At the r2SCAN+rVV10 level, ZnBaOS [Cmcm] shows a net moment of 0.00 μB per atom.
At the r²SCAN level, the (110) surface of SnMgCu$_{2}$Se$_{4}$ [I$\bar{4}$] (remark: on (110), nearest to Se and Sn) shows a barrier to splitting gaseous H2 in r2SCAN of 0.776 eV.